DFT results

When GaLaF₆ (R3̄m) is calculated with r²SCAN, the La 5d PDOS per atom integrated over occupied states is 0.8, the lanthanum 5d band centre (filled states only, valence band top at zero) is -2.69 eV, the La 4f PDOS per atom integrated over occupied states is 0.1, the lanthanum 4f band centre (filled states only, valence band top at zero) is -2.00 eV, the Ga 4s PDOS per atom integrated over occupied states is 0.4 and the gallium 4s band centre (filled states only, valence band top at zero) is -5.35 eV.